Computed values

wurtzite GaN with 16.7% Ca and 16.7% Zr on the cation sublattice, (0001) growth plane, +2% biaxial strain, disorder represented by a single quasi-random Ga32Ca8Zr8N48 supercell / GGA-PBEsol (remark: not checked against measurements) / electromechanical coupling kt² 13.5 %
gas-phase abstraction Mo(PhMe)2 + H → Mo(cyclo[C(CH2)CHCHCHCHCH])(PhMe) + H2 / transition-state theory with Eckart tunneling on ωB97M-V//ωB97X-D3(BJ) (remark: not checked against measurements) / log10 of the rate constant in cm³ molecule⁻¹ s⁻¹ (100 °C, high-pressure limit) -14.7 / log10 of the rate constant in cm³ molecule⁻¹ s⁻¹ (200 °C, high-pressure limit) -13.9 / log10 of the rate constant in cm³ molecule⁻¹ s⁻¹ (300 °C, high-pressure limit) -13.3 / log10 of the rate constant in cm³ molecule⁻¹ s⁻¹ (400 °C, high-pressure limit) -12.9
zircon-type HfSiO4, Ge_Hf center, spin magnetic moments of 1 and 0 μB in charge states +1 and 0, respectively / DD-r2SCAN (remark: such values missed their lab check) / emission width at 0 K (electron capture at charge +1) 0.63 eV
monoclinic ZrO2, Ga_Zr–Ti_Zr complex, charge 0, spin 1/2, about C1 symmetry, nucleus: Zr with 7 O at 2.05 to 2.23 Å, 2.15 Å from the atom with the most spin / DD-PBE0 on HSE06 geometries (remark: not checked against measurements; a lower, rearranged state exists) / quadrupole coupling eQVzz/h of ⁹¹Zr -31.6 MHz
transition state of the gas-phase protolysis NbH3Cp2 + HCOOH → NbH2(HCOO)Cp2 + H2, singlet PES / ωB97X-D3(BJ) / magnitude of the imaginary frequency 417 cm-1 / Nb-H distance (additional bond between the two reactants) 2.56 Å / Nb-H Mayer bond order (additional bond between the two reactants) 0.15 / total Hirshfeld charge on the first reactant's atoms 0.53 e
a Ga dangling bond (backed by three N) with Mg in place of the Ga near the interface of HfO2 on GaN(0001), 0.7 Å into the GaN from interface 1, the Ga face, (0001), of GaN against HfO2 / r²SCAN (remark: one site in one model; shallow levels aren't counted) / stable charge across the gap of GaN 0.00 e
wurtzite AlN with 16.7% Zn and 16.7% Ti on the cation sublattice, (0001) film under 0% biaxial strain, one quasirandom Al32Zn8Ti8N48 supercell, lowest of the unconstrained polarization-reversal paths found, 48 f.u. reversed / LDA (remark: not checked against measurements) / switching barrier 90.5 meV per formula unit
the sublimation Er2(OtBu)2(C5H5)4(s) → Er2(OtBu)2(C5H5)4(g), molecular crystal, space group P21/c, 2 formula units per primitive cell / rev-vdW-DF2 (remark: this method missed its lab check on differences between like compounds; probably too high, as the crystal has no thermal expansion or disorder; a very soft mode may overstate the entropy and pressure) / sublimation entropy at 298 K and 1 bar 228 J/(mol K)
Ta impurity in the (111) Σ7 twist grain boundary of FCC Cu, Γ = 1/1.16 atoms/nm² / RPBE (remark: the same calculation in r2SCAN missed its lab check) / segregation energy from a substitutional site in bulk Cu (negative if bound) (most stable site) -0.23 eV
Hf-substituted GaAs (F-43m, Ga-site dopant fraction 6.25%, dopant concentration 1.4×10²¹ cm⁻³), periodic dopants in charge state q = 0, undoped lattice parameters from r2SCAN, w/o SOC / TASK on r2SCAN geometries (remark: not checked against measurements) / share of the conduction band edge on Hf 0.4 % / spin splitting of the conduction band edge (minority minus majority) 0.036 eV
Pt (Fm-3m), Al_Pt at the 60° 1/2⟨110⟩ dislocation, Burgers vector b = 1/2⟨110⟩, ξ = ⟨110⟩, glide on (111), linear defect density of 1 per 8.3 Å / r2SCAN on PBEsol geometries (remark: this method missed its lab check in other metals; only the best place tried, as it's hardly bound or is repelled) / binding energy to the dislocation (positive if they attract) 0.01 eV
gaseous Co(NH2)(cod), name: amido(1,5-cyclooctadiene)cobalt / G0W0@ωB97X-D3(BJ)//ωB97X-D3(BJ) (remark: not checked against measurements) / binding energy of occupied level 25 (counted from the highest, with levels of like energy grouped) 14.3 eV / binding energy of occupied level 26 (counted from the highest, with levels of like energy grouped) 14.3 eV / binding energy of occupied level 27 (counted from the highest, with levels of like energy grouped) 14.5 eV / binding energy of occupied level 28 (counted from the highest, with levels of like energy grouped) 15.0 eV / binding energy of occupied level 29 (counted from the highest, with levels of like energy grouped) 15.6 eV / binding energy of occupied level 30 (counted from the highest, with levels of like energy grouped) 16.6 eV
wurtzite AlN (P63mc), Ga on Al's site next to Si on Al's site, charge -1, atom: Si with 4 N at 1.68 to 1.80 Å, part of the defect / PBEsol ΔSCF on r2SCAN geometries (remark: such values missed their lab check; the frozen core may make Si's shifts 10 to 20% too large) / core-level Si 2p binding-energy shift (relative to Si on Al's site at charge +1) -1.34 eV
Q³ α-cristobalite SiO2(101) surface (4.9 SiOH nm⁻²), gain peak (mostly the O-H stretch of OH bonded to Hf) in the infrared difference spectrum (after less before, reacting groups only, field normal to the surface, 20 cm-1 line width) of the step Hf-O-H* + AlMe3 → Hf-O-AlMe2* + CH4 (earlier: HfCl4 binds at O-H and loses Cl as HCl, then H2O replaces the grafted group's Cl with OH, releasing HCl (three times)), slab model with a cell area of 1.6 nm² / r2SCAN+rVV10 (remark: such values missed their lab check in r2SCAN+rVV10; the product may have lower forms) / harmonic wavenumber 3863 cm-1
diamond (C), Mg_C–H_i complex, spin magnetic moments of 2 and 1 μB in charge states +1 and 0, respectively / HISS (remark: other motions may carry the capture; the carrier moves to other atoms on the way, and a lower barrier may exist; such barriers missed their lab check, and real ones can be far lower) / Marcus capture barrier (hole capture at charge 0) 1.58 eV
the reaction cyclo[CH(O)CHCHCH2CHCH]* → cyclo[CH(O)CHCHCHCHCH]* + H* on Rh(100) / harmonic transition-state theory on RPBE//rev-vdW-DF2 / log10 of the forward rate constant in s⁻¹ (200 °C) 8.0 / log10 of the forward rate constant in s⁻¹ (300 °C) 8.9 / log10 of the forward rate constant in s⁻¹ (400 °C) 9.6 / log10 of the backward rate constant in s⁻¹ (300 °C, per site at unit coverages) 4.9
In-Zn-O in the amorphous phase (In:Zn at. ratio 1:3), Zn atom (neighbours O at 1.95, 1.97 and 1.97 Å; H at 1.70 Å; nearest metal Zn at 2.66 Å; 1.7 Å from the defect) at an O vacancy with one H 2.4 Å away (charge -1; as H on metal; the missing O was bonded to 1 In and 3 Zn; the metals nearest to the vacant site are In at 1.7 Å, Zn at 1.8 Å, Zn at 2.0 Å, Zn at 2.3 Å and In at 3.3 Å) / HSE06 on r2SCAN geometries (remark: such values missed their lab check; a learned potential made the glass; it may ionize in a larger cell; metals trap two of the electrons, and in HSE06 such forms are almost never as stable as charge +1; the sign means little, as η is near 1) / quadrupole coupling C_Q of ⁶⁷Zn -14.2 MHz / field-gradient asymmetry η 0.81
bare Co(0001), ordered monolayer of the alkyne C20H38 (R-C≡CH → RCC* + ½ H2, R = octadecyl), 4.76 molecules per nm², 1 per cell / optB88-vdW on rev-vdW-DF2 geometries (remark: this kind of calculation missed its lab check; such changes were mostly too negative; noisy by about 0.05 eV) / change in work function on coating -1.33 eV
gas-phase reaction MoO2Br2 + CH3SH → MoO2(CH3S)Br + HBr / r2SCAN-D4//ωB97X-D3(BJ) (remark: the same calculation in ωB97M-V missed its lab check on transition metals' reaction enthalpies) / reaction enthalpy at 298 K 20.7 kJ/mol
m-HfO2, N_O–Sn_Hf complex, energetically preferred configuration in each charge state / HSE (remark: not checked against measurements) / relaxation volume (charge +1, Fermi level at the valence band top) 2.4 Å³ / relaxation volume (charge +1, Fermi level at the conduction band bottom) 2.4 Å³ / slope of the formation energy with tensile biaxial strain in the (001) plane (charge +1, Fermi level at the valence band top) 20 meV/% / slope of the formation energy with tensile strain under uniaxial stress along [100] (charge +1, Fermi level at the valence band top) 11 meV/%
amorphous indium gallium zinc oxide with an atomic ratio of In:Ga:Zn = 4:2:3, Zn atom (bonded to 4 O; to 5 O without the defect; 2.50 Å from the defect) at an O vacancy holding one H (charge -1; as H on metal; the missing O was bonded to 1 In, 1 Ga and 1 Zn; nearest metals Ga at 1.8 Å, Zn at 2.5 Å, In at 2.6 Å, Zn at 3.0 Å and In at 3.5 Å) / r²SCAN (remark: such values missed their lab check; a learned potential made the glass; it may ionize in a larger cell; metals trap two of the electrons, and in HSE06 such forms are almost never as stable as charge +1) / quadrupole coupling C_Q of ⁶⁷Zn 48.0 MHz / field-gradient asymmetry η 0.21
reaction Cu(hfac)(vtms)(g) + 2 Al(C2H5)3(g) → CuAl2(s) + vtms(g) + 3/5 CHCCHCCF2(g) + 6 C2H4(g) + 2 CO(g) + 1/2 H2(g) + 24/5 HF(g), hfac: hexafluoroacetylacetonate, vtms: vinyltrimethylsilane, SiC5H12 / optB88-vdW//rev-vdW-DF2 (remark: this method missed its lab check, putting depositions too far uphill) / electronic reaction energy 7.41 eV / reaction free energy with each gas at 1 bar (200 °C) -1.83 eV / reaction free energy with each gas at 1 bar (300 °C) -3.58 eV / reaction free energy with each gas at 1 bar (400 °C) -5.31 eV
HfSi(210) surface reaction SiClI2* → SiClI* + I* (Si-terminated slab, cell edges b < c < a) / r2SCAN+rVV10//rev-vdW-DF2 (remark: the same calculation in rev-vdW-DF2 missed its lab check) / activation barrier from the adsorbed reactant 0.07 eV
initially bare β-Si3N4(10-10), after adsorbing 13.6 H per nm², 1.32 nm² cell / HSE06//r2SCAN+rVV10 (remark: a rebuilt layer, which a real surface needn't reach) / highest occupied level of the slab's upper half (relative to vacuum) -5.86 eV / lowest unoccupied level of the slab's upper half (relative to vacuum) -0.65 eV